Computed values

r²SCAN+rVV10 run on vacuum-separated Hf0.5Zr0.5O2 (100) slab containing 6 cation planes and constructed from the non-centrosymmetric orthorhombic structure (space group Pca2_1), polar axis c, Hf and Zr in alternating planes, 1×2 cell, bare, doped with 2 Sc for Hf and 1 O vacancy per 51 Å² cell, dopants in the second cation layer at the face with the lower vacuum level before doping (remark: not checked against measurements; the doped film is only metastable) finished: mean effective coordination number (ECoN) of Sc = 5.3, average bond length around scandium = 2.080 Å, average Bader charge on the scandium atoms = 2.09 e, shortest interatomic distance d(Sc–Sc) = 3.66 Å, shortest Sc–vacancy distance d(Sc–V_O) = 2.19 Å, mean Δ(bond vector) far from dopants = 0.02 Å